Calculated properties

PBEsol on HSE06 geometries predicts that Re on Al's site in alpha-Al2O3 [R-3c] (charge +2, spin 1, about C1 symmetry, nucleus: Al with 6 O at 1.84 to 1.96 Å, 3.33 Å from the atom with the most spin, the lower in axial coupling's size of 2 such) has an aluminum-27 nuclear quadrupole coupling eQV_zz/h of -1.53 MHz and a site spin magnetisation (Voronoi-cell integration) of 0.006 electrons.

r2SCAN on HSE06 geometries gives W at the Al position (W<sub>Al</sub>) in aluminum nitride (AlN) (charge +1, spin 1, about C3v symmetry, nucleus: Al with 4 N at 1.86 to 1.92 Å, 2.96 Å from the atom with the most spin, mean of 3 alike) an aluminum-27 nuclear quadrupole coupling eQV_zz/h of 5.88 MHz and a site spin magnetisation (Voronoi-cell integration) of 0.015 electrons.